Ga$_3$BN$_2$P$_2$ (P$\bar{4}$m2) by r2SCAN → ΔE$_f$ -0.4 eV atom⁻¹